With PBE+D3(BJ), we obtain for Cd2TeSe in P-4m2 an elastic-constant Debye temperature T_D of 159.9 K.
Calculations on Ta4SnCa3O14 in R-3m with SevenNet-0 (machine-learned potential) yield an elastic-constant Debye temperature T_D of 499.2 K.
Calculations on MoW2Ge2Si4 in Fmm2 with PBEsol yield an elastic-constant Debye temperature T_D of 593.6 K.
With MACE-MPA-0 (machine-learned potential), we obtain for Fe4MgLiO8 in F-43m (remark: not the ground state) an elastic-constant Debye temperature T_D of 575.8 K.
Calculations on Ti3TaO8 in Pmmm with MACE-MPA-0 (machine-learned potential) yield an elastic-constant Debye temperature T_D of 593.2 K.
With PBE, we obtain for ordered InP0.5Sb0.5 in Cm (remark: doubtful) an elastic-constant Debye temperature T_D of 228.4 K.
Calculations on SnZnMgGeO6 in R3 with MACE-MPA-0 (machine-learned potential) yield an elastic-constant Debye temperature T_D of 472.1 K.
Calculations on 3C-germanium carbide with LDA yield an elastic-constant Debye temperature T_D of 738.9 K.
With PBE, we obtain for Bi2TaSbO8 in Immm an elastic-constant Debye temperature T_D of 369.5 K.
Calculations on In4AsPSb2 in Pm with PBE (remark: doubtful) yield an elastic-constant Debye temperature T_D of 218.6 K.
Calculations on AlIn5P6 in Pmm2 with PBEsol yield an elastic-constant Debye temperature T_D of 317.6 K.
With PET-OMat-S (machine-learned potential), we obtain for Mg5CdTe5Se in P31m an elastic-constant Debye temperature T_D of 187.8 K.